Computed values

Task: estimate the r²SCAN result for a Zn atom (bonded to 5 O; 3.22 Å from the defect) at an O vacancy holding one H (charge +1; as H on metal; the missing O was bonded to 2 Ga and 1 Zn; nearest metals Ga at 1.8 Å, Zn at 2.0 Å, Ga at 2.8 Å, Zn at 3.2 Å and In at 3.3 Å) in amorphous InGaZnO4 (a-InGaZnO4) (remark: such values missed their lab check; a learned potential made the glass).
Answer: quadrupole coupling C_Q of ⁶⁷Zn -22.2 MHz and field-gradient asymmetry η 0.86